Simulation summary

r²SCAN run on Cu substituting for Ir at the coincidence interface of IrAl(110) with Ta-terminated WC-type TaN(0001), area per solute 1.14 nm², supercell with 9:16 surface cells, rotation angle 5.9°, in-plane strains in TaN of -0.4% and -4.2% (remark: not checked against measurements; an idealized interface, with no sites tried inside the TaN) finished: segregation energy at the most stable site, relative to a substitutional site in bulk IrAl (negative = favorable segregation) = 0.08 eV